compound & symmetry & system & functional & remark & result \\
\hline
cubic HfCo$_{2}$ & Fd-3m, No. 227 & 12 GPa & r²SCAN & - & N(E) within ~0.2 eV of E$_{F}$ 1.218 states/eV per atom \\
RhCuAl4 & P4/mmm & - & PBEsol & - & calculated density 4.646 g cm⁻³; average nearest-neighbor distance 2.521 Å; lattice parameter along the a axis 4.245 Å; lattice parameter c 5.442 Å; mean distance between the rhodium site and the 10 closest atoms 2.561 Å \\
monoclinic Tl$_{2}$Hf$_{2}$MnF$_{14}$ & C2/m, No. 12 & - & PBE+U & - & maximum local spin moment 4.690 Bohr magnetons \\
monoclinic AlGa$_{2}$N$_{3}$ & Cc, No. 9 & -1% [100] uniaxial strain & PBEsol & - & directional harmonic mean hole mass ⟨1/m$_{h}$*⟩⁻¹ 0.521 m_e; E$_{strained}$ − E$_{unstrained}$ 1.031 meV/atom; uniaxial tensile stress (negative in compression) -2.885 GPa \\
cubic AuO$_{2}$ & Fd-3m, No. 227 & - & r2SCAN+rVV10 & doubtful & N(E) within ~0.4 eV of E$_{F}$ 0.896 states/eV per atom \\
cubic Mg$_{2}$CdWTe$_{6}$ & Fm-3m, No. 225 & - & PBEsol & - & calculated density 5.742 g cm⁻³; average nearest-neighbor distance 2.901 Å; lattice parameter along the a axis 10.87 Å; shortest distance between tungsten and a neighbouring atom 2.647 Å \\
monoclinic GaAlSb$_{2}$ & Cm, No. 8 & +1.2% [100] uniaxial strain & HSE06@PBE & - & computed E$_{g}$ 1.18 eV \\
BiSb$_{3}$S$_{6}$ & - & two-dimensional structure, +2% in-plane uniaxial strain perpendicular to the shortest lattice vector, other dimensions fixed & PET-MAD-S 1.6 (machine-learned potential) & - & E$_{strained}$ − E$_{unstrained}$ 0.569 meV/atom; 2D uniaxial stress σ (positive in tension) 0.214 N/m \\